DFT results

Q: What does r2SCAN+rVV10 give for MgNa2Sn in P63/mmc, no. 194?
A: The D_calc is 2.88 g/cm^3, the energy relative to competing phases is -35 meV atom⁻¹ and the atomisation energy per atom is 2.17 eV/atom.

Q: What does r2SCAN+rVV10 give for BrHLu in R-3m, no. 166?
A: The D_calc is 7.62 g/cm^3, the energy relative to competing phases is -52 meV atom⁻¹, the atomisation energy per atom is 4.16 eV/atom and the electronic density of states at the Fermi level N(EF) is 0.12 per eV per atom.

Q: What does r2SCAN+U give for CoGeLiO4 in Imma, no. 74 (no spin)?
A: The D_calc is 5.16 g/cm^3.

Q: What does r2SCAN+rVV10 give for Bi2Br9K3 in R32, no. 155?
A: The D_calc is 3.72 g/cm^3 and the atomisation energy per atom is 2.81 eV/atom.

Q: What does GGA-PBE give for Mg3S5Tm2 in R-3m, no. 166?
A: The D_calc is 5.04 g/cm^3, the energy relative to competing phases is 74 meV atom⁻¹ and the electronic density of states at the Fermi level N(EF) is 0.27 per eV per atom.

Q: What does r²SCAN give for B4CoLu in Cmmm, no. 65?
A: The D_calc is 8.52 g/cm^3, the atomisation energy per atom is 6.27 eV/atom and the electronic density of states at the Fermi level N(EF) is 0.26 per eV per atom.

Q: What does GGA-PBE give for CuLi2O8W2 in P-1, no. 2?
A: The D_calc is 6.50 g/cm^3, the energy relative to competing phases is 24 meV atom⁻¹ and the atomisation energy per atom is 5.69 eV/atom.

Task: estimate the r²SCAN result for Al8CeMn4 in I4/mmm, no. 139.
Answer: D_calc 4.65 g/cm^3, energy relative to competing phases -1 meV atom⁻¹, atomisation energy per atom 3.86 eV/atom and electronic density of states at the Fermi level N(EF) 0.47 per eV per atom